Computed values

Compound, Method, Remark, Shortest bond between an W atom of the adsorbate and an W atom of the surface [Å], "d(I_ads–W_surf), shortest [Å]"
WI2 adsorbed on W(110), rev-vdW-DF2, "a bond is so stretched that an adsorbate may be little more than its pieces; some starts fell apart, so it may be short-lived", 2.43, 2.82